| compound | symmetry | system | method | remark | result |
|---|---|---|---|---|---|
| Br2Cl4Cs2Te | I4/mmm, No. 139 | - | HISS | - | theoretical smallest direct gap 3.635 eV; hole mass (harmonic mean over directions) 1.473 m_e |
| NbO5V | P21/m, No. 11 | (010) surface, film 5.5 angstroms in thickness | HSE06 hybrid DFT | - | theoretical smallest direct gap 3.966 eV |
| AgCs2S4V | Fddd, No. 70 | (010) surface, film 7.0 angstroms in thickness | HSE06 hybrid DFT | - | theoretical smallest direct gap 2.555 eV |
| As4BeGe2Zn | I-4, No. 82 | (100) surface, film 8.3 angstroms in thickness | HSE06 hybrid DFT | - | theoretical smallest direct gap 1.187 eV |
| BaPtSr | P3m1, No. 156 | (11-20) surface, film 4.4 angstroms in thickness | HSE03 | doubtful: the gap is so narrow that the bands may be crossed or inverted | theoretical smallest direct gap 0.279 eV |
| Hf3PtS8 | P2/m, No. 10 | 2D sheet, 2-layer stack | r2SCAN meta-GGA | - | theoretical smallest direct gap 1.639 eV |
| HNSr | I4mm, No. 107 | (110) surface, film 7.9 angstroms in thickness | HSE06 hybrid DFT | doubtful: the cell's symmetry or starting geometry may have kept it from a lower structure | theoretical smallest direct gap 1.618 eV |
| HgS3Zn2 | P21, No. 4 | (110) surface, film 11.4 angstroms in thickness | r2SCAN meta-GGA | - | theoretical smallest direct gap 1.997 eV |